When tetragonal Al16Ni3La4 (space group P4/mmm) is calculated with r2SCAN, the average QTAIM atomic volume of La is 21.8 Å³, the average QTAIM atomic volume of Ni is 25.6 Å³ and the average QTAIM atomic volume of Al is 17.1 Å³.